{"compound": "tetragonal lithium metathioborate (LiBS2)", "space_group": "I-42d, No. 122", "method": "DFT (PBEsol)", "transverse wave speed cT in a polycrystalline solid [km s⁻¹]": 3.993, "Debye temperature ΘD from the average sound velocity [K]": 543.8}
{"compound": "Ta3W3Au2", "space_group": "R32", "system": "1 + 1 superlattice", "method": "DFT (PBEsol)", "transverse wave speed cT in a polycrystalline solid [km s⁻¹]": 2.120, "Debye temperature ΘD from the average sound velocity [K]": 278.3}
{"compound": "orthorhombic PdPtB", "space_group": "Pmn21, No. 31", "system": "(1+1) SL", "method": "hybrid DFT (HSE06)", "transverse wave speed cT in a polycrystalline solid [km s⁻¹]": 2.010, "Debye temperature ΘD from the average sound velocity [K]": 288.9}
{"compound": "orthorhombic CoPdB2", "space_group": "Pmc21, No. 26", "system": "(1+1) SL", "method": "DFT (r2SCAN)", "transverse wave speed cT in a polycrystalline solid [km s⁻¹]": 3.222, "Debye temperature ΘD from the average sound velocity [K]": 516.0}
{"compound": "rutile germanium(IV) oxide", "method": "hybrid DFT (HSE06)", "transverse wave speed cT in a polycrystalline solid [km s⁻¹]": 4.925, "Debye temperature ΘD from the average sound velocity [K]": 775.0, "observed": "transverse speed of sound = 4.9 km/s (rutile, 298 K), Debye temperature = 773.3 K (rutile, 293 K, from elastic constants, Hill average of single-crystal elastic constants, ultrasonic pulse)"}
{"compound": "CsRbMgCdSb2", "space_group": "Pmm2", "system": "1 + 1 superlattice", "method": "HSEsol", "transverse wave speed cT in a polycrystalline solid [km s⁻¹]": 1.627, "Debye temperature ΘD from the average sound velocity [K]": 165.5}
{"compound": "Ir2SnGe", "space_group": "P-6m2", "system": "1 + 1 superlattice", "method": "SOGGA", "transverse wave speed cT in a polycrystalline solid [km s⁻¹]": 2.056, "Debye temperature ΘD from the average sound velocity [K]": 265.7}
{"compound": "orthorhombic Al2SbAs", "space_group": "Cmmm, No. 65", "system": "(1+1) SL", "method": "PET-OMAD-S (machine-learned potential)", "transverse wave speed cT in a polycrystalline solid [km s⁻¹]": 2.270, "Debye temperature ΘD from the average sound velocity [K]": 252.3}
{"compound": "tetragonal Pt2NiGa", "space_group": "I4/mmm, No. 139", "method": "DFT (PBEsol)", "transverse wave speed cT in a polycrystalline solid [km s⁻¹]": 2.161, "Debye temperature ΘD from the average sound velocity [K]": 303.7}